Simulation summary

We ran r2SCAN on BaSc2Te4 in Pnma, No. 62 and found that its formation energy per atom is -1.66 eV atom⁻¹.